Calculated properties

compound  space group  case  theory  remark  ΔEf [eV/atom]  observed
CuInW2O8  C2/c, #15  -  GGA-PBEsol  -  -1.9  -
GeSi3  P3m1, #156  -  LDA  doubtful: it includes the strain energy of another functional's geometry  0.0  -
CsTlI3  Pm-3m, #221  -  LDA  -  -1.2  -
CoPtGeSi  P2_1, #4  -  GGA-PBE  -  -0.2  -
L12 TiNi3  Pm-3m, #221  -  PET-OMat-S (machine-learned potential)  -  -0.5  TiNi3 (P63/mmc): formation enthalpy = -138.8 kJ/mol (298 K)
In4SbP3  P-43m  -  PBEsol+D3(BJ)-ATM  -  -0.1  -
Cd2ZnHgTe4  Cm, #8  -  WC  doubtful: it includes the strain energy of another functional's geometry  -0.3  -
In2Ga2AlAs5  R3m, #160  -  GGA-PBEsol  -  -0.3  -
In3GaTe4  I-42m, #121  -  r²SCAN  -  -0.4  -
PdNb2O3S3  Cm, #8  2D slab, layer number N = 1  MACE-MPA-0 (machine-learned potential)  doubtful: it includes the strain energy of another functional's geometry  -1.3  -
Pt2SSe2Te  Cm, #8  -  PET-MAD-S 1.6 (machine-learned potential)  -  -0.4  -
Ga2Al2PAs3  R3m, #160  -  r2SCAN+rVV10  doubtful: it includes the strain energy of another functional's geometry  -0.5  -